{"compound": "reaction Ni(CH2CHCH2)Cp(g) + 77/10 O2(g) → Ni(s) + 37/5 CO2(g) + 3/5 CO(g) + 5 H2(g)", "method": "ωB97M-V with measured sublimation enthalpies", "remark": "this method missed its lab check", "reaction enthalpy ΔH at T = 298 K [eV]": -33.09}
{"compound": "S-doped 4H-SiC (P6₃mc, 1.56% of Si sites substituted, 7.6×10²⁰ cm⁻³)", "system": "periodic array of neutral dopants, site beside 4 C (hexagonal), at the undoped r2SCAN lattice, site symmetry m, no spin-orbit coupling", "method": "r2SCAN meta-GGA", "remark": "not checked against measurements; another form is close in energy, and other methods may prefer it", "doping-induced shift of the fourth-lowest level in the CB-edge splitting [eV]": 0.067, "spectral weight of the fourth-lowest split conduction-band-edge level [%]": 18}
{"compound": "Pd2Si (dipalladium silicide)", "space_group": "P-62m", "system": "vacancy-mediated migration of Cr, on Pd's site, paired with a vacancy of Pd", "method": "r2SCAN meta-GGA", "q_Bader(Cr) at the transition state [e]": 0.92, "magnetic moment of Cr at the transition state [Bohr magnetons]": 3.63, "saddle-point relaxation volume [Å³]": 5.1, "shortest Cr-Si interatomic distance at the saddle point [angstrom]": 2.63, "shortest Cr-Pd interatomic distance at the saddle point [angstrom]": 2.79}
{"compound": "Ge-doped GaSb (F-43m, 2.7×10²⁰ cm⁻³, 1.56% of Ga sites substituted)", "system": "periodic array of neutral dopants, at the undoped r2SCAN+rVV10 lattice, no spin-orbit coupling", "method": "LAK on r²SCAN geometries", "remark": "the same calculation in HSE06 missed its lab check", "Burstein–Moss shift of the undoped host at the same electron concentration in the rigid-band approximation [eV]": 0.387, "optical effective mass m*_opt from rigidly filling the undoped host's conduction band with as many electrons [m_e]": 0.162, "unscreened plasma frequency ħω_p (rigid-band model of the undoped host, same electron density) [eV]": 1.53}